Simulation summary

r²SCAN on r²SCAN+rVV10 geometries gives 2H-phase MoSe₂ (P63/mmc) with 4.17% Hf-for-Mo substitution (dopant concentration 6.7×10²⁰ cm⁻³) (bulk layered phase, periodic dopants (q = 0), cell fixed to the undoped r2SCAN+rVV10 lattice) (remark: not checked against measurements) a change in Fermi level penetration into the valence band caused by the spin–orbit interaction (undoped host, rigid-band model, matched hole concentration) of -0.019 eV.
harmonic transition-state theory on rev-vdW-DF2 gives the reaction NiCp(NO)* → Ni(Cp)* + NO* on Al/Ni-terminated NiAl(110) precovered with 4.3 C2H5 per nm² (0.94 nm² cell) (remark: this method missed its lab check on clean surfaces' barriers; the barrier may be too high, as the path starts above the reactants' lowest state; the layer rearranges into a higher form than its reference, and a lower one may exist; may be too fast, as any rise to the separated fragments isn't counted) a base-10 logarithm of the reaction probability per incident gas molecule at 300 °C, if not blocked by the layer of 0.0.
DFT-r2SCAN predicts that a Zn atom (bonded to 4 O and 1 H; to 5 O without the defect; 1.93 Å from the defect) at an O vacancy holding two H (charge 0; as two H on metals; the missing O was bonded to 2 Ga and 2 Zn; nearest metals Zn at 1.9 Å, Ga at 2.0 Å, Ga at 2.1 Å, Zn at 2.4 Å and Zn at 3.4 Å) in amorphous In-Ga-Zn-O (In:Ga:Zn = 1:3:2) (remark: such values missed their lab check; a learned potential made the glass) has a ⁶⁷Zn quadrupole coupling constant (C_Q) of -12.9 MHz and a ηQ of 0.69.
rev-vdW-DF2 on r²SCAN+rVV10 geometries predicts that one Kr atom in fluorine-doped silicate glass (SiOF) with 7 at% F (Si₃₆F₈O₆₈ supercell) (at one cell's bottleneck, in a ring of 10 Si and 10 O atoms, centred 1.65 Å from the nearest atom of the undisturbed glass, closest contact Kr to F 2.71 Å) (remark: not checked against measurements; the glass is a bond-switching model) has a bottleneck energy of the easiest permeation path through the glass, relative to the permeant in vacuum of 1.42 eV and a bottleneck energy of the easiest diffusion path through the glass, relative to the most stable site of 1.67 eV.
DFT (LDA) gives (Si, C)-codoped Al₀.₆₇Sc₀.₃₃N in the layered hexagonal structure (buckling fixed at zero, 4.17% cation and 4.17% anion substitution, respectively) (zero external stress, random alloy modelled by one Al₃₀Sc₁₆Si₂C₂N₄₆ SQS) (remark: not checked against measurements) a ΔE vs. wurtzite (B4) of 66.0 meV per formula unit.
transition-state theory on HSE06-D3(BJ)//r²SCAN+rVV10 predicts that the reaction O-Si(NMe2)3* + H2O → O-Si(NMe2)2(OH)* + HNMe2 (co-reactant's ligand exchange; following O-H* + Si(NMe2)4 → O-Si(NMe2)3* + HNMe2; the grafted Si is bonded to one O of the surface) on α-cristobalite SiO₂(101) with a single-silanol density of 4.9 nm⁻² (in-plane supercell area of 1.63 nm²) (remark: r2SCAN+rVV10 missed its lab check on barriers) has a log10 reaction rate (s⁻¹ per free site, from the gas, 1 Torr, 100 °C) of -7.9, a log10 reaction rate (s⁻¹ per free site, from the gas, 1 Torr, 200 °C) of -6.1, a log10 reaction rate (s⁻¹ per free site, from the gas, 1 Torr, 300 °C) of -4.8, a log10 reaction rate (s⁻¹ per free site, from the gas, 1 Torr, 400 °C) of -4.0, a log10(k/s⁻¹) from the adsorbed state at 100 °C of -5.7 and a log10(k/s⁻¹) from the adsorbed state at 200 °C of -2.1.
rev-vdW-DF2 gives the reaction AlH* → Al* + H* on Al-terminated D023-ZrAl3(110) (remark: this method missed its lab check) an activation barrier relative to the adsorbed reactant of 0.38 eV.
HISS predicts that a Hf_Ga center in GaP (total magnetic moment 0 μB for q = +1 and 1 μB for q = 0) (remark: this method missed its lab check) has a (1+/0) donor level above the valence band of 1.74 eV and a (1+/0) donor level below the conduction band of 0.80 eV.
DFT-r2SCAN predicts that P42/nmc ZrO₂ containing 12.5 cation% Y, 6.25 cation% Ge and compensating vacancies on 3.12% of O sites (zero external stress, random alloy modelled by one Zr₂₆Y₄Ge₂O₆₂ SQS) (remark: the same calculation in r2SCAN+rVV10 missed its lab check; the polar phase is strongly distorted) has a total energy relative to the ferroelectric orthorhombic phase (Pca21) of -45.5 meV per formula unit.
one-shot HSE06 on r²SCAN+rVV10 orbitals and geometries gives a free-standing (101) film of 6 cation layers cut from tetragonal (P42/nmc) HfO2 (indexed on a 3.6 × 3.6 × 5.2 Å cell, with 2 H2O taken up on each face, doped with 2 La for Hf and 1 O vacancy per 45 Å² cell, dopants in the second cation layer at the face with the lower vacuum level before doping) (remark: not checked against measurements) a La dopant formation energy with hexagonal La₂O₃ as source and monoclinic HfO₂ as sink of -0.313 eV per La.
RPBE//rev-vdW-DF2 predicts that NH₂NH on the methylcyclopentadienyl-modified Rh(111) slab (initial MeCp surface density 1.9 per nm²) (in-plane cell area 1.57 nm²) (remark: the same calculation in rev-vdW-DF2 missed its lab check on clean surfaces) has an E_form using NH₃ gas and H₂ gas as references of 1.98 eV.
HSE06 on r²SCAN geometries gives an O atom (bonded to 2 In and 1 Ga; 2.53 Å from the defect) at an O vacancy (charge 0; the missing O was bonded to 4 In; nearest metals In at 1.8 Å, In at 1.9 Å, In at 2.4 Å, In at 2.5 Å and Ga at 3.5 Å) in In-Ga-O in the amorphous phase (In:Ga at. ratio 2:1) (remark: such values missed their lab check; a learned potential made the glass) a C_Q(¹⁷O) of 3.86 MHz.